* hexagonal Mg4Zn3 [P6_3/m]: r²SCAN average Bader volume of Mg 7.9 Å^3, average Bader volume of Zn 31.7 Å^3
* orthorhombic Ca4Cu5P6 [Cmcm]: r²SCAN average Bader volume of Ca 13.0 Å^3, average Bader volume of Cu 13.8 Å^3, average Bader volume of P 24.1 Å^3
* RbSrH2F [P4/mmm]: r²SCAN average Bader volume of Rb 31.5 Å^3, average Bader volume of Sr 19.0 Å^3, average Bader volume of H 19.0 Å^3, average Bader volume of F 20.1 Å^3
* trigonal La3Zn2Sn [P-3m1]: r²SCAN average Bader volume of La 25.7 Å^3, average Bader volume of Zn 27.2 Å^3, average Bader volume of Sn 37.8 Å^3
* trigonal Ti10Ga6N [P-31m]: r²SCAN average Bader volume of Ti 11.7 Å^3, average Bader volume of Ga 22.1 Å^3, average Bader volume of N 12.2 Å^3
* tetragonal CuAg3Zn12 [P4/mmm]: r²SCAN average Bader volume of Cu 13.4 Å^3, average Bader volume of Ag 17.6 Å^3, average Bader volume of Zn 13.6 Å^3
* La2AuGe2 [C2/m]: r²SCAN average Bader volume of La 24.1 Å^3, average Bader volume of Au 26.8 Å^3, average Bader volume of Ge 25.8 Å^3
* orthorhombic MgSb [Pnma]: r2SCAN+rVV10 average Bader volume of Mg 7.7 Å^3, average Bader volume of Sb 47.5 Å^3
* VPd5Cu2 [Pbam]: r²SCAN average Bader volume of V 9.8 Å^3, average Bader volume of Pd 15.8 Å^3, average Bader volume of Cu 11.4 Å^3
* monoclinic ordered Rb3AuI1.5Cl0.5 [C2/m]: r2SCAN+rVV10 average Bader volume of Rb 29.9 Å^3, average Bader volume of Au 53.4 Å^3, average Bader volume of I 62.2 Å^3, average Bader volume of Cl 42.5 Å^3
* tetragonal BaLa2Sb2 [P4/mbm]: r2SCAN+rVV10 average Bader volume of Ba 34.0 Å^3, average Bader volume of La 27.5 Å^3, average Bader volume of Sb 42.6 Å^3
* rhombohedral CaMgIn4S8 [R3m]: r²SCAN average Bader volume of Ca 14.8 Å^3, average Bader volume of Mg 5.8 Å^3, average Bader volume of In 16.7 Å^3, average Bader volume of S 30.4 Å^3